Calculated properties

Compound	Symmetry	Case	Method	Electron density-of-states effective mass (HSE06) [m_e]	Hole mobility along the highest-mobility axis (full matrix elements) [cm² V⁻¹ s⁻¹]	μ_p in the basal plane of a uniaxial (tetragonal, trigonal or hexagonal) crystal [cm² V⁻¹ s⁻¹]	μ_h along c (tetragonal, trigonal or hexagonal) [cm² V⁻¹ s⁻¹]	Hole weighted mobility μ_w (mobility × DOS mass^(3/2)) [cm² V⁻¹ s⁻¹]	Momentum relaxation time τ_m for holes [fs]
Sr2MgO2Cl2	I4/mmm	carriers: both	PBEsol, with HSE06's band energies	0.51	7	7	0	27	4